compound  symmetry  system  theory  calculated electronic band gap [eV]
Nb₅Ni  No. 65  -2% uniaxial strain parallel to [001]  SOGGA  0.00
Br₄CaK₂  No. 139  -  DD-PBE0  6.72
AlMo₂N  No. 194  -  WC  0.00
AlC₂SiTi₄  No. 187  -  HSE06  0.00
C₆H₄Br₂O₂Te  No. 7  in the unit cell of C₆H₄Br₂O₂Se  MS0  2.57
Se₅Ti  No. 63  (010)-plane biaxial strain: +2.4%, cell clamped out of plane  r2SCAN+D3(BJ)  0.00
AsCo₃P₂Sc₆  No. 5  at a pressure of 5 GPa  r2SCAN  0.00
PbRb₂Sb₂  No. 72  -  LDA  0.16